DFT results

Task: estimate the PBE result for α-NaVO3.
Answer: shortest bond length from Na to its first coordination sphere 2.375 Å and distance from sodium to the furthest atom in its first coordination sphere 2.691 Å

Q: What does r2SCAN give for Na2HPO4 (P21)?
A: The shortest bond length from Na to its first coordination sphere is 2.272 Å and the distance from sodium to the furthest atom in its first coordination sphere is 2.775 Å.